r2SCAN+rVV10 gives Cu2HgGeS4(110) deposited on Rb2CaH4(001) a work of separation of 0.674 J/m^2, a shortest interfacial contact distance of 1.38 Å and an interface dipole barrier of 2.48 eV.
r2SCAN+rVV10 predicts that BaSe(100) deposited on Ho2O2Se(0001) has a work of separation of 0.561 J/m^2, a shortest interfacial contact distance of 2.77 Å and an interface dipole barrier of -0.302 eV.
r2SCAN+rVV10 gives ZnO(11-20) deposited on Ag2ZnSnS4(001) a work of separation of 0.990 J/m^2, a shortest interfacial contact distance of 2.21 Å and an interface dipole barrier of 0.731 eV.
r2SCAN+rVV10 predicts that CsF(100) deposited on cubic GaN(110) has a work of separation of 0.509 J/m^2, a shortest interfacial contact distance of 1.87 Å and an interface dipole barrier of -1.38 eV.
r2SCAN+rVV10 predicts that R-3c TeO3(10-11) on R-3c Ga2O3(10-11), fit 3 has a work of separation of 2.70 J/m^2, a shortest interfacial contact distance of 1.84 Å and an interface dipole barrier of 1.20 eV.
r2SCAN+rVV10 gives LiF(100) deposited on PbS(100) a work of separation of 0.302 J/m^2, a shortest interfacial contact distance of 2.85 Å and an interface dipole barrier of -0.320 eV.
r2SCAN+rVV10 predicts that HfS2(0001) deposited on PtS(110), coincidence cell 2 has a work of separation of 0.440 J/m^2, a shortest interfacial contact distance of 2.41 Å and an interface dipole barrier of -0.771 eV.
r2SCAN+rVV10 gives HfGe2(010) deposited on SrO(100) (remark: this method failed a lab check: work of separation) a work of separation of 1.88 J/m^2.
r2SCAN+rVV10 predicts that R-3c AlF3(01-12) on R-3c Ga2O3(10-11), fit 2 has a work of separation of 1.46 J/m^2, a shortest interfacial contact distance of 1.87 Å and an interface dipole barrier of 2.18 eV.
r2SCAN+rVV10 predicts that Im-3m Ta(110) on C2/m TaAs2(10-1), fit 3 has a work of separation of 3.11 J/m^2, a shortest interfacial contact distance of 2.45 Å and a ΔΦ (film relative to the substrate) of -0.0310 eV.
r2SCAN+rVV10 predicts that Ag(111) on Sn-ended Zr2SnC(0001) (211 MAX structure) has a work of separation of 1.95 J/m^2, an interfacial work of adhesion (bounded above by 2γ of the metal) of 1.95 J/m^2, a contact angle of 54.7 degrees and a metal–substrate distance of 2.49 Å.
r2SCAN+rVV10 predicts that P4/mmm TiAl(110) on Fm-3m Li3Sb(111) (remark: this method failed a lab check: work of separation) has a work of separation of 1.10 J/m^2.